Within TASK, γ-P3N5 is found to have a theoretical smallest valence-to-conduction band gap at the same k-point of 4.514 eV.

As3 N1 Y4 in Pm-3m, No. 221 was studied in PBEsol, where its formation energy from the elements equals -1.4 eV/atom.